compound & case & method & remark & result \\
\hline
hydrogenated amorphous silicon carbide (SiC:H) with 42% H (modelled as Si40C44H60) & reaction Si-C + CH3OH → Si-OCH3 + H-C of one molecule with one Si-C bond, at one 1.88 Å bond picked as typical, with the attacked Si bonded to 3 C and 1 Si, and the leaving C to 2 H and 2 Si at angles of 101°, 113° and 116° to the bond, with the molecule beside it, before it reacts & r²SCAN+rVV10 & the glass is a bond-switching model & Bader charge of the attacked Si 2.09 e; Bader charge of the leaving C -1.46 e; Bader charge of the molecule's O -1.19 e; Bader charge of the transferred H 0.61 e \\
organosilica glass (SiCOH) with Si:CH3 = 3:1 (model composition Si$_{30}$C$_{10}$O$_{55}$H$_{30}$) & reaction Si-O + HBr → Si-Br + H-O of one molecule with one Si-O bond, at the saddle point for breaking a typical 1.61 Å bond between the Si under attack (4 O neighbors) and the leaving O (2 Si neighbors, bond angle 138°) & r²SCAN+rVV10 & the glass is a bond-switching model & Bader charge of the attacked Si 3.12 e; Bader charge of the leaving O -1.48 e; Bader charge of the molecule's Br -0.66 e; Bader charge of the transferred H 0.65 e \\
amorphous SiO2 with one OH group to six Si (modelled as Si36O75H6) & reaction Si-OH + H2S → Si-SH + H2O of one molecule with one Si-OH bond, at one 1.61 Å bond picked as typical, with the attacked Si bonded to 4 O, and the leaving O to 1 H and 1 Si at an angle of 117° to the bond, in the product & r²SCAN+rVV10 & the glass is a bond-switching model & Bader charge of the attacked Si 3.13 e; Bader charge of the molecule's S -0.64 e \\